{"compound": "Hf2RhCu3", "space_group": "P4mm, #99", "system": "4 GPa", "method": "DFT (PBEsol)", "lowest zone-centre optic mode frequency (negative when imaginary) [cm⁻¹]": 80.63}
{"compound": "In2Ga4PAs5", "space_group": "Pmm2, #25", "system": "-2.4% strain applied along the [001] axis", "method": "DFT (PBEsol)", "lowest zone-centre optic mode frequency (negative when imaginary) [cm⁻¹]": 48.01}
{"compound": "InGa4Sb5", "space_group": "I-4m2", "method": "SevenNet-l3i5 (machine-learned potential)", "lowest zone-centre optic mode frequency (negative when imaginary) [cm⁻¹]": 33.40}
{"compound": "ScPtRh2", "space_group": "P4/mmm, #123", "system": "10 GPa", "method": "PET-OMat-S (machine-learned potential)", "lowest zone-centre optic mode frequency (negative when imaginary) [cm⁻¹]": 151.9}
{"compound": "Pb3SnO", "space_group": "Pm-3m, #221", "method": "DFT (r2SCAN)", "lowest zone-centre optic mode frequency (negative when imaginary) [cm⁻¹]": -49.92}
{"compound": "BSi2As", "space_group": "I-42d, #122", "system": "-0.5% biaxial strain parallel to (100)", "method": "MACE-MPA-0 (machine-learned potential)", "lowest zone-centre optic mode frequency (negative when imaginary) [cm⁻¹]": 95.58}
{"compound": "NbMnFe", "space_group": "Imma, #74", "method": "DFT (r2SCAN)", "lowest zone-centre optic mode frequency (negative when imaginary) [cm⁻¹]": 69.32}
{"compound": "Zr2VSi2", "space_group": "P4/mbm", "method": "SevenNet-0 (machine-learned potential)", "lowest zone-centre optic mode frequency (negative when imaginary) [cm⁻¹]": 85.98}